formula & system & theory & remark & result \\
\hline
gas-phase reaction TiBr4 + H2S → TiBr3(SH) + HBr & - & ωB97M(2)//PBE0-D3(BJ) & not checked against measurements & reaction enthalpy change, ΔH$_{rxn}$ (298 K) 58.8 kJ mol⁻¹ \\
the gas-phase reaction MoO2F2 + NH3 → MoO2F(NH2) + HF & - & CCSD(T)//PBE0-D3(BJ) & not checked against measurements & reaction enthalpy change, ΔH$_{rxn}$ (298 K) 32.7 kJ mol⁻¹ \\
the gas-phase abstraction NbI5 + CH3 → NbI4 + CH3I & - & CCSD(T)//ωB97X-D3(BJ) & the same calculation in ωB97M-V missed its lab check on transition metals' reaction enthalpies & enthalpy change from reactants to products at 298 K -104.8 kJ mol⁻¹ \\
gas-phase ligand exchange between SiHCl$_3$ and SiH$_3$N(CH$_3$)$_2$ to form SiHCl$_2$N(CH$_3$)$_2$ and SiH$_3$Cl & - & CCSD(T)//ωB97X-D3(BJ) & not checked against measurements & enthalpy change from reactants to products at 298 K -26.3 kJ mol⁻¹ \\
gas-phase reaction H2O → OH + H & - & rev-vdW-DF2//PBE0-D3(BJ) & not checked against measurements & molar enthalpy of reaction at 298 K 503.0 kJ mol⁻¹ \\
gas-phase reaction CoCp(CO)2 → Co(CO)2 + Cp & - & CCSD(T)//PBE0-D3(BJ) & not checked against measurements; a large T1 diagnostic & molar enthalpy of reaction at 298 K 395.7 kJ mol⁻¹ \\
gas-phase reaction PdCp(allyl) + NH3 → Pd(allyl)(NH2) + CpH & - & ωB97M-V//PBE0-D3(BJ) & not checked against measurements & reaction enthalpy change, ΔH$_{rxn}$ (298 K) 138.5 kJ mol⁻¹; Gibbs free energy of reaction at 298 K and 1 bar 129 kJ mol⁻¹; Gibbs free energy of reaction at 500 K and 1 bar 122 kJ mol⁻¹; Gibbs free energy of reaction at 700 K and 1 bar 115 kJ mol⁻¹ \\
gas-phase reaction SnBr4 + HF → SnFBr3 + HBr & - & ωB97M(2)//PBE0-D3(BJ) & not checked against measurements & reaction enthalpy change, ΔH$_{rxn}$ (298 K) 45.2 kJ mol⁻¹ \\
gas-phase reaction BH2(OiPr) → BH3 + Me2CO & - & PBE0-D3(BJ) & not checked against measurements & reaction enthalpy change, ΔH$_{rxn}$ (298 K) 210.4 kJ mol⁻¹; entropy of reaction, ΔS$_{rxn}$ (T = 298 K, P = 1 bar) 159 J/(mol K) \\
the gas-phase reaction NiCp2 → NiCp + Cp & - & rev-vdW-DF2//PBE0-D3(BJ) & not checked against measurements & molar enthalpy of reaction at 298 K 348.3 kJ mol⁻¹ \\
the gas-phase ligand exchange AlH(CH3)2 + AlI3 → Al(CH3)2I + AlHI2 & - & PW6B95-D3(BJ)//ωB97X-D3(BJ) & not checked against measurements & enthalpy change from reactants to products at 298 K -19.6 kJ mol⁻¹ \\
the gas-phase reaction SiBr2I2 → SiBr2I + I & - & RPBE//PBE0-D3(BJ) & - & molar enthalpy of reaction at 298 K 231.6 kJ mol⁻¹ \\
gas-phase ligand exchange between VOCl$_3$ and BH$_3$ to form VH(O)Cl$_2$ and BH$_2$Cl & - & r2SCAN-D4//ωB97X-D3(BJ) & not checked against measurements & enthalpy change from reactants to products at 298 K 47.6 kJ mol⁻¹ \\
gas-phase addition MoO2(acac)2 + H2 → MoH(O)(acac)2(OH) & acac: acetylacetonate & PBE0-D3(BJ)//ωB97X-D3(BJ) & not checked against measurements & enthalpy change from reactants to products at 298 K 76.9 kJ mol⁻¹ \\
gas-phase ligand exchange MoH2Cp2 + AlCl3 → MoH2CpCl + AlCpCl2 & - & PW6B95-D3(BJ)//ωB97X-D3(BJ) & not checked against measurements & enthalpy change from reactants to products at 298 K 171.6 kJ mol⁻¹ \\
gas-phase reaction SiHF3 → SiF3 + H & - & PBE0-D3(BJ) & not checked against measurements & molar enthalpy of reaction at 298 K 398.0 kJ mol⁻¹; ΔS$_{reaction}$ (T = 298 K, P = 1 bar) 120 J/(mol K) \\
gas-phase reaction Ir(MeCp)(CO)2 + H2 → IrH(CO)2 + MeCpH & - & PBE0-D3(BJ) & not checked against measurements & reaction enthalpy change, ΔH$_{rxn}$ (298 K) 204.1 kJ mol⁻¹; entropy of reaction, ΔS$_{rxn}$ (T = 298 K, P = 1 bar) 71 J/(mol K) \\
gas-phase oxidative addition CoCp(CO) + NH3 → CoH(NH2)Cp(CO) & - & PBE0-D3(BJ)//ωB97X-D3(BJ) & the same calculation in ωB97M-V missed its lab check on transition metals' reaction enthalpies & enthalpy change from reactants to products at 298 K 76.3 kJ mol⁻¹ \\
gas-phase reaction PF3 → PF2 + F & - & r2SCAN-D4//PBE0-D3(BJ) & - & molar enthalpy of reaction at 298 K 536.7 kJ mol⁻¹ \\
the gas-phase reaction Ba(OEt)2 → Ba(OH)(OEt) + C2H4 & - & PBE0-D3(BJ) & not checked against measurements & reaction enthalpy change, ΔH$_{rxn}$ (298 K) 72.0 kJ mol⁻¹; entropy of reaction, ΔS$_{rxn}$ (T = 298 K, P = 1 bar) 160 J/(mol K) \\
the gas-phase reaction P(NMe2)3 + H2O → P(NMe2)2(OH) + HNMe2 & - & ωB97M(2)//PBE0-D3(BJ) & not checked against measurements & reaction enthalpy change, ΔH$_{rxn}$ (298 K) -17.1 kJ mol⁻¹ \\
gas-phase reaction CH3CH(CH3)CH3 → CH3C(CH2)CH3 + H2 & - & r2SCAN-D4//PBE0-D3(BJ) & not checked against measurements & molar enthalpy of reaction at 298 K 120.3 kJ mol⁻¹ \\
gas-phase reaction Al(C2H5)2(EtCp) → Al(EtCp) + CH3CH2CH2CH3 & - & optB88-vdW//PBE0-D3(BJ) & not checked against measurements & molar enthalpy of reaction at 298 K 14.5 kJ mol⁻¹ \\
gas-phase ligand exchange between MoBr$_4$ and AlH(CH$_3$)$_2$ to form MoHBr$_3$ and Al(CH$_3$)$_2$Br & - & CCSD(T)//ωB97X-D3(BJ) & not checked against measurements & enthalpy change from reactants to products at 298 K -55.1 kJ mol⁻¹ \\